DFT results

formula  space group  system  method  remark  result
Ti₂RuAl₃  P6₃/mmc  -  HSE  -  density of states within about 0.4 eV of the Fermi level 0.586 states/eV per atom
In₂GaSb₃  C2/m  Cd on the Ga site (Cd(Ga)), 1 out of 4  DFT-LDA  -  density of states within about 0.4 eV of the Fermi level 0.392 states/eV per atom
CaIrB  C2/m  -  TASK  -  density of states within about 0.4 eV of the Fermi level 0.229 states/eV per atom
SrCu2O3  Cmmm  -  LDA+U  -  density of states within about 0.4 eV of the Fermi level 0.302 states/eV per atom
CaAu₂Ge₂  I4/mmm  -  r²SCAN  -  density of states within about 0.4 eV of the Fermi level 0.298 states/eV per atom
TaCoSi  Pnma  neutral Co antisite on the Ta site (Co(Ta)), 24 atoms per supercell  AM05  -  density of states within about 0.4 eV of the Fermi level 0.638 states/eV per atom; spin polarisation near the Fermi level -2.57 %; net spin moment of the cell 1.637 μB; largest spin moment on one atom 1.023 μB
RuNiCu₈Al₂  P3m1  neutral Ru antisite on the Cu site (Ru(Cu)) (site 8 of 8), 36 atoms per supercell  optPBE-vdW  -  density of states within about 0.4 eV of the Fermi level 0.582 states/eV per atom
Rh₃Pd  P4/mmm  -  GGA-PBEsol  -  density of states within about 0.4 eV of the Fermi level 1.452 states/eV per atom
Ca3Sc2HfAs6  C2/m  neutral Sc vacancy, 36-atom cell  r²SCAN  -  density of states within about 0.4 eV of the Fermi level 0.154 states/eV per atom
Ti₃Pd₄  R3̄  Cu on the Pd site (Cu(Pd)) (8-fold site), 1 out of 16  vdW-DF3-opt1  -  density of states within about 0.4 eV of the Fermi level 1.083 states/eV per atom
In4Bi3  R-3  neutral C interstitial, 28-atom cell  GGA-PBEsol  -  density of states within about 0.4 eV of the Fermi level 0.469 states/eV per atom
NbPt3  I4/mmm  neutral Nb vacancy, 36-atom cell  BEEF-vdW  -  density of states within about 0.4 eV of the Fermi level 0.655 states/eV per atom
HfWRuC  P6̄m2  Re on the W site (Re(W)), 1 out of 8  HSE12s  -  density of states within about 0.4 eV of the Fermi level 0.424 states/eV per atom
Cu2GeTe3  Cm  -  r²SCAN  -  density of states within about 0.4 eV of the Fermi level 0.199 states/eV per atom; shear modulus (Hill average) 25.20 GPa; Young's modulus (Hill average) 65.64 GPa; Poisson's ratio (Hill average) 0.302; longitudinal speed of sound in a polycrystal 3.847 km/s; transverse speed of sound in a polycrystal 2.047 km/s
A15 V₃Sn  -  Ti on the Sn site (Ti(Sn)), 1 out of 8  GGA-PBEsol  -  density of states within about 0.4 eV of the Fermi level 1.283 states/eV per atom
Ru2B3  P63/mmc  Ga substituting for B (3-fold site), 2.38% Ga  HSE  -  density of states within about 0.4 eV of the Fermi level 0.143 states/eV per atom
V₅Al  C2/m  Nb on the vanadium site (Nb(V)) (site 1 of 3), 1 out of 20  r²SCAN  -  density of states within about 0.4 eV of the Fermi level 1.003 states/eV per atom
Nb4ZnC2P  P-6m2  -  r²SCAN  -  density of states within about 0.4 eV of the Fermi level 0.315 states/eV per atom
Nb3Rh  Pm-3n  Hf substituting for Nb, 1 in 24  GGA-PBEsol  -  density of states within about 0.4 eV of the Fermi level 0.882 states/eV per atom
Y₂PtSi₃  P6/mmm  As on the Si site (As(Si)), 1 out of 12  r²SCAN+SOC  -  density of states within about 0.4 eV of the Fermi level 0.298 states/eV per atom
Ba₂Zn₄InGe₃  P4̄m2  neutral Ge vacancy defect (Vac(Ge)) (4-fold site), 30 atoms per supercell  GGA-PBEsol  -  density of states within about 0.4 eV of the Fermi level 0.312 states/eV per atom
TiPdTe₄  P3̄m1  Pb on the Ti site (Pb(Ti)), 1 out of 4  r²SCAN+rVV10  -  density of states within about 0.4 eV of the Fermi level 0.396 states/eV per atom
Au3In3Sb  R-3  Sn substituting for In, 1 in 12  HSE12s  -  density of states within about 0.4 eV of the Fermi level 0.326 states/eV per atom
YNi₄As₂  P4₂/mnm  -  HSEsol  -  density of states within about 0.4 eV of the Fermi level 0.505 states/eV per atom
Sc₈C₃Se₄O  R3̄m  neutral H interstitial (Hᵢ), 32 atoms per supercell  mBEEF  -  density of states within about 0.4 eV of the Fermi level 0.302 states/eV per atom
MgAu₂Sn  P4/mmm  neutral B interstitial (Bᵢ), 32 atoms per supercell  OFR2  -  density of states within about 0.4 eV of the Fermi level 0.324 states/eV per atom
YSc₂Zn  P4mm  neutral Sc vacancy defect (Vac(Sc)) (13-fold site), 32 atoms per supercell  HSEsol  -  density of states within about 0.4 eV of the Fermi level 0.987 states/eV per atom
triple perovskite Ba₃CoTa₂O₉  -  -  GGA-PBEsol  -  density of states within about 0.4 eV of the Fermi level 0.231 states/eV per atom; spin polarisation near the Fermi level -99.14 %; largest spin moment on one atom 2.576 μB
Ti₅Co₂  P1̄  Sc on the Ti site (Sc(Ti)) (12-fold site), 1 out of 20  HSE  doubtful: the cell isn't fully relaxed  density of states within about 0.4 eV of the Fermi level 0.422 states/eV per atom
In₄Ga₃As₂Sb₅  P1  neutral In antisite on the As site (In(As)) (next to 4 Ga and 2 In), 28 atoms per supercell  GGA-PBEsol  -  density of states within about 0.4 eV of the Fermi level 0.472 states/eV per atom
Zr3PtCu2Al3  P31m  -  DFT-LDA  -  density of states within about 0.4 eV of the Fermi level 0.571 states/eV per atom
Co₂AlSi₂  P3̄m1  Zn on the Al site (Zn(Al)), 1 out of 9  r²SCAN+SOC  -  density of states within about 0.4 eV of the Fermi level 0.353 states/eV per atom